Calculated properties

Na2ZrO3 (131) surface [C2/c]
functional: r2SCAN
ionization energy: 5.0 eV

CaNi7O12 [Im-3], neutral O vacancy (V_O)
functional: r2SCAN
net magnetic moment of the vacancy supercell relative to the pristine supercell: 1.99 μ_B

Mn2Pt5Ga [Cmmm]
functional: r2SCAN
bulk modulus: 208 GPa

K2BaSnTe4 [I-42m]
functional: r2SCAN+rVV10
bulk modulus: 20 GPa

Zr7Re(P2O7)8 [P-1]
functional: PBE0
remark: the magnetic order is undecided
maximum local moment m_max: 1.48 μ_B
magnetization: 0.03 T

Sr2FeTaO6 [P21/c], (001) surface
functional: r2SCAN
ionization energy: 4.0 eV

Hf3Ni2Si3 (131) surface [Cmcm], NM calculation
functional: r2SCAN
E_surf: 2.1 J m-2

LaTaO4 [Cmc2_1]
functional: r2SCAN
bulk modulus: 140 GPa

SnGe7Te8 [R3m], (01-12) surface
functional: r2SCAN+rVV10
E_surf: 0.4 J m-2

half-Heusler MgCuBi [F-43m]
functional: r2SCAN
mass per unit volume: 7.66 g/cc
signed distance to the hull of all other phases (positive above): 29 meV atom⁻¹
cohesion energy: 2.78 eV atom⁻¹
Fermi-level density of states: 0.15 per eV per atom

rh-In2O3
functional: RPBE
remark: −0.26 eV on another face
ΔE_H (RPBE): -0.48 eV

MgHgZn2Se4 [I-42m], O interstitial defect (O_i)
functional: r2SCAN+rVV10
E_bind (single O interstitial): 0.51 eV
change in cell volume induced by one extra oxygen atom: 7.6 Å^3
net cell magnetic moment change ΔM for one added O atom: 0.00 μ_B

Bi14WO24 [P1], Pb substitutional on Bi (Pb_Bi)
functional: the study of a defect (r2SCAN, along one configuration coordinate)
Huang-Rhys factor of the defect: 18.6
acceptor emission bandwidth at RT: 0.591 eV

HgZn3O4 [Pmn2_1]
functional: r2SCAN
first-step weight loss due to O2 release: 3.5 %

Pd4ZnSi [Pnma], (111) surface
functional: RPBE
work function: 4.4 eV

CuAlSiTe4 (110) surface [I-4]
functional: r2SCAN+rVV10
remark: may be polar
E_surf: 0.6 J m-2

PbGe3S4 [Pm]
functional: r2SCAN+rVV10
atomic volume: 22 Å³ per atom

Lu2Ni2GaGe3 [Amm2]
functional: PBEsol
net spin moment: 0.0 μB per atom

Nb5In (001) surface [C2/m]
functional: r2SCAN
work function: 4.2 eV

CeFeB4 [Pbam]
functional: r2SCAN
bulk modulus: 191 GPa

Mg3ZnCr8F48 [P-1]
functional: r2SCAN+U+rVV10
ΔE_f: -2.5 eV atom⁻¹

Cs2PdAs2 [Cmcm]
functional: r2SCAN
ΔE_f: -0.7 eV atom⁻¹

Nb2MoB2 [P4/mbm]
functional: r2SCAN
atomic volume: 12 Å³ per atom

Mg2TeSe [R3m], (11-20) surface
functional: r2SCAN
E_surf: 0.4 J m-2